First-principles data

bare silicon (100) with p(2×2) dimer buckling, one impact of a neutral 50 eV Ar atom, normally incident, aimed 1.79 Å from a top-layer Si atom and 0.84 Å from one 1.4 Å deep, substrate temperature 0 K, depths relative to the highest substrate atom, negative above it; r2SCAN molecular dynamics (remark: one trajectory, not a mean); change in potential energy ΔU at t = 0.8 fs: 0.01 eV; change in potential energy ΔU at t = 5 fs: 0.12 eV; change in potential energy ΔU at t = 9.2 fs: 0.60 eV; change in potential energy ΔU at t = 13.4 fs: 2.00 eV; change in potential energy ΔU at t = 17.8 fs: 4.98 eV; change in potential energy ΔU at t = 22.3 fs: 9.58 eV
amorphous InGaZnO4 with a low mass density of 5.24 g cm⁻³, In atom (bonded to 6 O; 3.85 Å from the defect) at an O vacancy holding two H (charge +2; as one H on metal and a hydroxyl; the missing O was bonded to 2 Ga and 1 Zn; nearest metals Ga at 1.8 Å, Zn at 2.0 Å, Ga at 2.7 Å, Zn at 3.1 Å and Zn at 3.6 Å); LAK on r2SCAN geometries (remark: such values missed their lab check, which had only other elements; a learned potential made the glass); indium-115 quadrupolar coupling C_Q: 214 MHz